DFT results

Q: What does PBEsol give for V₂WNb₂C₅ (space group R-3m)?
A: The cell length a is 3.050 Å, the lattice constant c is 37.13 Å, the mass density is 8.850 g/cm^3 and the average nearest-neighbor distance is 2.137 Å.

Task: estimate the r2SCAN result for KNaNiF₄ (space group Fmm2) (+2% (110) biaxial strain).
Answer: cell length a 5.684 Å, b lattice parameter 5.486 Å, lattice constant c 12.65 Å, mass density 3.313 g/cm^3, average nearest-neighbor distance 2.134 Å and min. K–1NN distance 2.493 Å

Task: estimate the r2SCAN result for AgInAsCl (space group P3m1) (-1% biaxial strain in the (0001) plane).
Answer: cell length a 4.243 Å, lattice constant c 7.123 Å, mass density 4.979 g/cm^3, average nearest-neighbor distance 2.550 Å, min. Ag–1NN distance 2.509 Å and maximum first-shell bond length around silver 2.738 Å

Task: estimate the PBEsol result for Ga₃Al₃P₅As (space group P3m1) (+0.5% (0001) biaxial strain).
Answer: cell length a 3.889 Å, lattice constant c 19.09 Å, mass density 3.452 g/cm^3, average nearest-neighbor distance 2.376 Å, min. Al–1NN distance 2.374 Å and maximum first-shell bond length around aluminum 2.414 Å